Simulation summary

clean (110) surface of molybdenum in comparison with amorphous SiO2 bearing 4.1 OH per square nanometer, initial uptake of bis(tert-butylimido)bis(dimethylamido)molybdenum after the inhibitor 3-hexyne (100 Pa; a layer with a one-molecule gap in each cell wherever it stays), partial pressure of the precursor: 10 Pa / transition-state theory on optB88-vdW//r²SCAN+rVV10 (no better than guessing on published processes) (remark: r2SCAN+rVV10 missed its lab check on sticking probabilities; first steps on ideal surfaces, not a film's selectivity; one patch of a glass that a learned potential made; the slab has a lower form; this approach missed its lab check on selectivity; uptake on Mo(110) is rough; uptake on SiO2 may be too high) / log10[uptake rate on Mo(110) / uptake rate on SiO2] at 150 °C: -35.0 / log10[uptake rate on Mo(110) / uptake rate on SiO2] at 250 °C: -30.5 / log10[uptake rate on Mo(110) / uptake rate on SiO2] at 350 °C: -27.4